ωB97M-V//ωB97X-D3(BJ) gives the gas-phase dissociative electron attachment e⁻ + GeMe2(SiH3) → GeMe(SiH3) + CH3⁻ (remark: not checked against measurements) a thermochemical threshold energy at 0 K of 2.15 eV.
B2GP-PLYP-D3(BJ)//ωB97X-D3(BJ) predicts that the IrCl2⁻ + OH channel of dissociative attachment to IrCl2(OH) in the gas phase (remark: not checked against measurements; a ground state's spin is unsure) has a thermochemical threshold energy at 0 K of -0.37 eV.
CCSD(T)//ωB97X-D3(BJ) gives the electron-induced dipolar dissociation of gaseous TiOF2 into O⁻ and TiF2⁺ (remark: not checked against measurements; some of this molecule's thresholds have a large triples correction) a thermochemical threshold energy at 0 K of 13.49 eV.
PBE0-D3(BJ)//ωB97X-D3(BJ) gives the gas-phase ion-pair formation e⁻ + SnCl3(NHtBu) → SnCl2(NHtBu)⁺ + Cl⁻ + e⁻ (remark: not checked against measurements) a thermochemical threshold energy at 0 K of 7.65 eV.
B2GP-PLYP-D3(BJ)//ωB97X-D3(BJ) gives the gas-phase DEA channel Ge(CF3) + e⁻ → Ge⁻ + CF3 (remark: not checked against measurements) a thermochemical threshold energy at 0 K of 1.38 eV.
r²SCAN-D4//ωB97X-D3(BJ) predicts that the gas-phase dissociative ionization e⁻ + GeHMe → GeMe⁺ + H + 2 e⁻ (remark: not checked against measurements) has a thermochemical threshold energy at 0 K of 9.94 eV.
ωB97M-V//ωB97X-D3(BJ) gives the MoCl5⁻ + F dissociation channel of electron attachment to an isolated MoFCl5 molecule (remark: not checked against measurements; far from the other functionals) a thermochemical threshold energy at 0 K of -1.89 eV.
CCSD(T)//ωB97X-D3(BJ) predicts that the gas-phase ion-pair formation e⁻ + CF3CHF → CF3CH⁺ (rearranged) + F⁻ + e⁻ (parent molecule: 1,2,2,2-tetrafluoroethyl radical) (remark: not checked against measurements) has a thermochemical threshold energy at 0 K of 9.58 eV.
r²SCAN-D4//ωB97X-D3(BJ) gives the gas-phase dissociative electron attachment e⁻ + Si(iBu)Cl2 → SiCl2 + iBu⁻ (remark: not checked against measurements) a thermochemical threshold energy at 0 K of 2.11 eV.
B2GP-PLYP-D3(BJ)//ωB97X-D3(BJ) predicts that the gas-phase dissociative ionization e⁻ + Hthd → (CH3)3CCCHC(O)C(CH3)3 + OH⁺ + 2 e⁻ (parent molecule: 2,2,6,6-tetramethyl-3,5-heptanedione (enol)) (remark: this method's mean absolute error is over its lab check's limit) has a thermochemical threshold energy at 0 K of 18.04 eV.
ωB97M-V//ωB97X-D3(BJ) gives the gas-phase dissociative ionization e⁻ + GeH(OMe)2 → Ge(OMe)2⁺ (rearranged) + H + 2 e⁻ (remark: not checked against measurements) a thermochemical threshold energy at 0 K of 9.89 eV.
r²SCAN-D4//ωB97X-D3(BJ) predicts that the process AlF(g) + e⁻ → Al⁺(g) + F(g) + 2e⁻ (remark: not checked against measurements) has a thermochemical threshold energy at 0 K of 12.98 eV.
PBE0-D3(BJ)//ωB97X-D3(BJ) gives the gas-phase dissociative electron attachment e⁻ + SiMe3(tBu) → SiMe2(tBu)⁻ + CH3 (remark: not checked against measurements) a thermochemical threshold energy at 0 K of 2.94 eV.
B2GP-PLYP-D3(BJ)//ωB97X-D3(BJ) predicts that the gas-phase electron-impact dissociative ionization Mo(CO)5(PH3) + e⁻ → PH3⁺ + Mo(CO)5 + 2e⁻ (remark: not checked against measurements) has a thermochemical threshold energy at 0 K of 11.31 eV.
r²SCAN-D4//ωB97X-D3(BJ) predicts that the gas-phase dissociative ionization e⁻ + SiHMeCl → SiMeCl⁺ + H + 2 e⁻ (remark: not checked against measurements) has a thermochemical threshold energy at 0 K of 10.95 eV.
r²SCAN-D4//ωB97X-D3(BJ) gives gas-phase negative ion formation via e⁻ + InClI → InI + Cl⁻ (remark: not checked against measurements) a thermochemical threshold energy at 0 K of -1.36 eV.